{"formula": "hexagonal Ni₂Co₃Y", "sg": "P6/mmm, no. 191", "case": "magnetic configuration: parallel", "xc": "GGA-PBEsol", "volume [Å³ per atom]": 13.1}
{"formula": "monoclinic C₄O₆", "sg": "P2₁/c, no. 14", "xc": "rVV10", "volume [Å³ per atom]": 11.1}
{"formula": "trigonal Ga₂CdAu₂La", "sg": "P3̄m1, no. 164", "xc": "r²SCAN", "volume [Å³ per atom]": 21.1}
{"formula": "PbMoF6", "sg": "P312", "case": "+1.5% uniaxial strain along [0001]", "xc": "HSE", "volume [Å³ per atom]": 17.6}